{"formula": "NbPd2Au2", "sg": "C2/m", "xc": "DFT (r2SCAN)", "nearest neighbours (Nb–Pd) [Å]": 2.77, "nearest neighbours (Au–Au) [Å]": 2.81}
{"formula": "HoRuGa3", "sg": "Pm-3m", "xc": "DFT (r2SCAN)", "nearest neighbours (Ru–Ga) [Å]": 2.64, "nearest neighbours (Ho–Ga) [Å]": 2.93}
{"formula": "AgBiPtTe3", "sg": "Pnma", "xc": "r2SCAN+rVV10", "nearest neighbours (Pt–Te) [Å]": 2.64, "nearest neighbours (Ag–Te) [Å]": 2.84, "nearest neighbours (Bi–Pt) [Å]": 2.99}
{"formula": "Cu4MnTe4", "sg": "I-42m", "xc": "DFT (r2SCAN)", "nearest neighbours (Cu–Te) [Å]": 2.54, "nearest neighbours (Mn–Te) [Å]": 2.69}
{"formula": "La4BiSb3", "sg": "I4/mmm", "xc": "r2SCAN+rVV10", "nearest neighbours (La–Sb) [Å]": 3.25, "nearest neighbours (La–Bi) [Å]": 3.28}
{"formula": "LaCu2Sn2", "sg": "I4/mmm", "xc": "DFT (r2SCAN)", "nearest neighbours (Cu–Sn) [Å]": 2.59, "nearest neighbours (La–Sn) [Å]": 3.46}
{"formula": "FrAuO2", "sg": "Cmcm", "xc": "r2SCAN+rVV10", "nearest neighbours (Au–O) [Å]": 2.01, "nearest neighbours (Fr–O) [Å]": 3.02}
{"formula": "Y6MnGa2", "sg": "P-62m", "xc": "DFT (r2SCAN)", "nearest neighbours (Y–Mn) [Å]": 2.94, "nearest neighbours (Y–Ga) [Å]": 3.16}
{"formula": "YbZnN", "sg": "P4/nmm", "xc": "DFT (r2SCAN)", "nearest neighbours (Zn–N) [Å]": 2.00, "nearest neighbours (Yb–N) [Å]": 2.31}
{"formula": "Sc2Ni3Zn2", "sg": "R-3m", "xc": "DFT (r2SCAN)", "nearest neighbours (Ni–Zn) [Å]": 2.36, "nearest neighbours (Sc–Ni) [Å]": 2.52}
{"formula": "TiTa2Pd", "sg": "P4mm", "xc": "DFT (r2SCAN)", "nearest neighbours (Ti–Ta) [Å]": 2.78, "nearest neighbours (Ti–Pd) [Å]": 2.79, "nearest neighbours (Ta–Ta) [Å]": 2.80}
{"formula": "Au2GeTe3", "sg": "Cmc21", "xc": "r2SCAN+rVV10", "nearest neighbours (Ge–Te) [Å]": 2.60, "nearest neighbours (Au–Te) [Å]": 2.69}